At the BEEF-vdW level, Rh3Co7 (Cm) shows an average DOS within approximately ±0.4 eV of the Fermi level of 1.122 states/eV per atom, a spin polarisation of the electronic states near the Fermi level of -33.27 % and a highest spin moment of any atom of 1.830 μ_B. At the SCAN+rVV10 level, Y8Sb3Te4 (C2/m) shows an average DOS within approximately ±0.4 eV of the Fermi level of 0.459 states/eV per atom. According to DFT-HSE06, a zirconium-on-titanium substitution (14-fold site) in ordered Hf0.5Ti1.5Al (P-3m1) (5.56% Zr substitution) has an average DOS within approximately ±0.4 eV of the Fermi level of 0.702 states/eV per atom. According to DFT (LDA), a neutral copper antisite on the iridium site (next to 8 Al, 3 Cu and 3 Ir) in IrNi2CuAl4 (Pmm2) (supercell of 32 atoms) has an average DOS within approximately ±0.4 eV of the Fermi level of 0.323 states/eV per atom. At the DFT-r2SCAN level, Pt10Se15STe4 (P1) shows an average DOS within approximately ±0.4 eV of the Fermi level of 0.249 states/eV per atom. At the DFT-HSE06 level, a neutral vacancy on the platinum sublattice (site 1 of 2) in Ba8Pt3Pd2 (C2/m) (supercell of 26 atoms) shows an average DOS within approximately ±0.4 eV of the Fermi level of 0.440 states/eV per atom. At the optPBE-vdW level, a thallium-on-indium substitution (site 1 of 2) in ordered Hf0.5Ti0.5NiCuIn (P-4m2) (1/8 substitution) shows an average DOS within approximately ±0.4 eV of the Fermi level of 0.489 states/eV per atom. According to OFR2, a germanium-on-iridium substitution (site 1 of 2) in TaIr (Pmma) (1/12 substitution) has an average DOS within approximately ±0.4 eV of the Fermi level of 0.718 states/eV per atom. According to DFT-r2SCAN, a germanium-on-aluminum substitution (5-fold site) in BaZnAl3 (I4mm) (1/15 substitution) has an average DOS within approximately ±0.4 eV of the Fermi level of 0.307 states/eV per atom. At the MVS level, La2Zn3AlGe4 (P-4m2) (remark: doubtful) shows an average DOS within approximately ±0.4 eV of the Fermi level of 0.286 states/eV per atom. According to DFT-PBEsol, an aluminum-on-gallium substitution in W3Ga (Pm-3n) (1/8 substitution) has an average DOS within approximately ±0.4 eV of the Fermi level of 0.381 states/eV per atom. According to DFT (LDA), a hafnium-on-zirconium substitution (14-fold site) in Zr3Sb4 (I4/mmm) (1/15 substitution) has an average DOS within approximately ±0.4 eV of the Fermi level of 0.556 states/eV per atom. At the WC level, Y4SnSbSe2 (P2/m) shows an average DOS within approximately ±0.4 eV of the Fermi level of 0.308 states/eV per atom. According to DFT-r2SCAN, a neutral Se vacancy in YScAsSe (R3m) (52-atom cell) has an average DOS within approximately ±0.4 eV of the Fermi level of 0.480 states/eV per atom. At the HSEsol level, Hf3ZrCN2 (R3m) shows an average DOS within approximately ±0.4 eV of the Fermi level of 0.384 states/eV per atom. At the DFT-HSE06 level, a cobalt-on-ruthenium substitution in Ru2Al3 (I4/mmm) (1/10 substitution) shows an average DOS within approximately ±0.4 eV of the Fermi level of 0.187 states/eV per atom. At the vdW-DF-cx level, BaAu2Sn (P63/mmc) shows an average DOS within approximately ±0.4 eV of the Fermi level of 0.505 states/eV per atom. At the DFT (LDA) level, TiAlN2 (I-42d) shows an average DOS within approximately ±0.4 eV of the Fermi level of 0.524 states/eV per atom. According to DFT-HSE06, a neutral aluminum antisite on the nickel site (site 2 of 4) in Ni7Al3 (C2/m) (supercell of 30 atoms) has an average DOS within approximately ±0.4 eV of the Fermi level of 0.343 states/eV per atom. According to DFT-PBEsol, Fe2Co5Ni3 (P3m1) has an average DOS within approximately ±0.4 eV of the Fermi level of 1.350 states/eV per atom, a spin polarisation of the electronic states near the Fermi level of -27.33 % and a highest spin moment of any atom of 2.154 μ_B. According to r2SCAN+rVV10, the neutral hydrogen interstitial in Pd5Sn (R32) (supercell of 24 atoms) has an average DOS within approximately ±0.4 eV of the Fermi level of 0.599 states/eV per atom. At the DFT-HSE06 level, Ag3TeS3 (P21/m) shows an average DOS within approximately ±0.4 eV of the Fermi level of 0.141 states/eV per atom. According to DFT-PBEsol, a tantalum-on-molybdenum substitution (site 2 of 2) in TiMoC (R3m) (1/8 substitution) has an average DOS within approximately ±0.4 eV of the Fermi level of 0.766 states/eV per atom. At the HSEsol level, a calcium-on-palladium substitution in CdI2-type PdTe2 (1/9 substitution) shows an average DOS within approximately ±0.4 eV of the Fermi level of 0.382 states/eV per atom. At the WC level, BaSr3Si8 (P-3m1) shows an average DOS within approximately ±0.4 eV of the Fermi level of 0.249 states/eV per atom. At the DFT (LDA) level, a neutral Y vacancy (next to 3 S and 3 Te) in Y3Te2S2 (P-1) (35-atom cell) shows an average DOS within approximately ±0.4 eV of the Fermi level of 0.188 states/eV per atom. At the WC level, Ta2NbMoB4 (Amm2) shows an average DOS within approximately ±0.4 eV of the Fermi level of 0.323 states/eV per atom. According to r2SCAN+D3(BJ)-ATM+SOC, YCu2Sb2S2O4 (I4/mmm) has an average DOS within approximately ±0.4 eV of the Fermi level of 0.286 states/eV per atom. According to DFT-r2SCAN, Cd substituting for In (site 2 of 3) in Ba2Pd3AgIn4 (C222) (1 in 12) has an average DOS within approximately ±0.4 eV of the Fermi level of 0.543 states/eV per atom. At the DFT-r2SCAN level, Y2AgAl8 (Cmmm) shows an average DOS within approximately ±0.4 eV of the Fermi level of 0.322 states/eV per atom. According to DFT-HSE06, ZrCrB (P4/nmm) has an average DOS within approximately ±0.4 eV of the Fermi level of 0.493 states/eV per atom. According to HSEsol, a carbon-on-nitrogen substitution (site 2 of 2) in ScTi5N6 (C2/m) (1/24 substitution) has an average DOS within approximately ±0.4 eV of the Fermi level of 0.292 states/eV per atom.